First-principles data

## Rh4Cu3 (space group I4/mmm, No. 139)
DFT (r2SCAN) results
average volume per atom: 12.9 Å3/atom

## Ag3TiS4 (space group I-42m, No. 121)
DFT (r2SCAN) results
average volume per atom: 22.8 Å3/atom

## Ti5Fe7 (space group P-3m1, No. 164)
DFT (r2SCAN) results
average volume per atom: 13.6 Å3/atom

## Sc3Fe2Zn (space group P4/mmm, No. 123)
DFT (r2SCAN) results
average volume per atom: 17.6 Å3/atom

## K2FeSnCl6 (space group P-1, No. 2)
r²SCAN+U+rVV10 results
average volume per atom: 27.0 Å3/atom

## Ta2PtAl (space group P4mm)
DFT (r2SCAN) results
average volume per atom: 16.3 Å3/atom

## Gd3BiRu4O14 (space group R-3m, No. 166)
DFT (r2SCAN) results
average volume per atom: 12.3 Å3/atom

## K2MgFeCl6 (space group C2/m, No. 12)
r²SCAN+U results
average volume per atom: 24.1 Å3/atom

## CaMn6Ge6 (space group Immm, No. 71)
DFT (r2SCAN) results
average volume per atom: 15.8 Å3/atom

## LaAcInN3 (space group P21/m, No. 11)
DFT (r2SCAN) results
average volume per atom: 17.3 Å3/atom

## K2Pt(NO2)3Cl3 (space group P21/m)
DFT (r2SCAN) results
average volume per atom: 17.9 Å3/atom

## RhIrZn2 (space group Cm, No. 8)
DFT (r2SCAN) results
average volume per atom: 13.7 Å3/atom

## TiRhSi (space group P21/m)
DFT (r2SCAN) results
average volume per atom: 14.3 Å3/atom

## Fe2PtCu (space group Cmmm, No. 65)
DFT (r2SCAN) results
average volume per atom: 13.0 Å3/atom

## BaThAs2 (space group R-3m, No. 166)
r²SCAN+rVV10 results
average volume per atom: 31.6 Å3/atom

## La2Ir3AgGa4 (space group P-4m2, No. 115)
DFT (r2SCAN) results
average volume per atom: 19.4 Å3/atom